Lu1 Rb1 S2 in R-3m, No. 166; DFT (r2SCAN); ion-clamped dielectric constant (r²SCAN) 4.57
Br2 Cs1 Lu3 O4 in P4/mmm, No. 123; r²SCAN+rVV10; heat of formation -3.2 eV atom⁻¹